PBEsol gives oxygen atoms inserted at random interstitial positions in TiSi₂ (titanium disilicide) (No. 63) (6.1 per 100 lattice sites) a root-mean-square displacement of the atoms from their lattice sites of 0.16 Å, a largest principal strain against the perfect crystal at equal volume (in any cell, uncertain by up to 2 points) of 1.5 %, a mean number of Si neighbors of an interstitial of 1.6 and a mean number of Ti neighbors of an interstitial of 3.

PBEsol predicts that Ti randomly substituted for Si in TiSi (titanium monosilicide) (No. 62) (6.2 per 100 lattice sites, or 12% of the Si sites) has a root-mean-square displacement of the atoms from their lattice sites of 0.15 Å and a largest principal strain against the perfect crystal at equal volume (in any cell, uncertain by up to 2 points) of 2.9 %.

PBEsol gives a random distribution of silicon vacancies in NiSi (nickel monosilicide) (No. 62) (3.1 per 100 lattice sites, or 6% of the Si sites) (remark: a cell changed shape, which a film might not allow) a root-mean-square displacement of the atoms from their lattice sites of 0.10 Å and a largest principal strain against the perfect crystal at equal volume (in any cell, uncertain by up to 2 points) of 5.7 %.

PBEsol gives nitrogen atoms inserted at random interstitial positions in CoSi (cobalt monosilicide) (No. 198) (6.2 per 100 lattice sites) a root-mean-square displacement of the atoms from their lattice sites of 0.18 Å, a largest principal strain against the perfect crystal at equal volume (in any cell, uncertain by up to 2 points) of 1.1 %, a mean number of Si neighbors of an interstitial of 2.1 and a mean number of Co neighbors of an interstitial of 2.5.

PBEsol gives P randomly substituted for Ti in Ti (titanium) (No. 194) (6.2 per 100 lattice sites) (remark: many defects may have changed form on relaxing; a cell changed shape, which a film might not allow) a root-mean-square displacement of the atoms from their lattice sites of 0.27 Å and a largest principal strain against the perfect crystal at equal volume (in any cell, uncertain by up to 2 points) of 5.1 %.

PBEsol gives hydrogen atoms inserted at random interstitial positions in AlIr (No. 221) (6.1 per 100 lattice sites) (remark: a cell changed shape, which a film might not allow; not fully relaxed) a root-mean-square displacement of the atoms from their lattice sites of 0.09 Å, a largest principal strain against the perfect crystal at equal volume (in any cell, uncertain by up to 2 points) of 4.4 %, a mean number of Al neighbors of an interstitial of 2.9 and a mean number of Ir neighbors of an interstitial of 2.

PBEsol predicts that randomly placed H atoms on N sites in TaN (P-6m2) (5.9 per 100 lattice sites, or 12% of the N sites) has a root-mean-square displacement of the atoms from their lattice sites of 0.16 Å and a largest principal strain against the perfect crystal at equal volume (in any cell, uncertain by up to 2 points) of 0.3 %.

PBEsol gives a random distribution of copper vacancies in AlCu (No. 12) (6.0 per 100 lattice sites, or 12% of the Cu sites) a root-mean-square displacement of the atoms from their lattice sites of 0.12 Å and a largest principal strain against the perfect crystal at equal volume (in any cell, uncertain by up to 2 points) of 1.0 %.